Computed values

When molecular H₂ trapped interstitially in an amorphous In/Ga/Zn oxide, In:Ga:Zn = 2:2:1 (void-adjacent site average) is calculated with DD-PBE0 + transition-state theory with r2SCAN prefactors (remark: a learned potential made the glass; not checked against measurements), the log10 of the lowest-barrier hop's rate per second (charge 0, H2 moves to another place, at 100 °C) is 4.1, the log10 of the lowest-barrier hop's rate per second (charge 0, H2 moves to another place, at 250 °C) is 6.5 and the log10 of the lowest-barrier hop's rate per second (charge 0, H2 moves to another place, at 400 °C) is 7.9. When a neutral S atom on Sb's site in adsorbate-free GaSb(110) (in-plane supercell area 1.58 nm²) is calculated with r2SCAN+rVV10 (remark: this method missed its lab check; may include the trapping of the dopant's carrier), the segregation energy from the sixth atomic layer to the top atomic layer (negative if favourable) is -0.89 eV, the segregation energy from the sixth atomic layer to the second atomic layer (negative if favourable) is -0.40 eV, the segregation energy from the sixth atomic layer to the third atomic layer (negative if favourable) is -0.05 eV and the segregation energy from the sixth atomic layer to the fourth atomic layer (negative if favourable) is -0.16 eV.